Compound; Space group; Method; Density [g/cm³]; Energy above competing phases [meV/atom]; Cohesive energy [eV/atom]; States at Fermi level [per eV per atom]
Fe2CuAuP2; Cm; r2SCAN+rVV10; 9.44; 132; 4.35; 0.30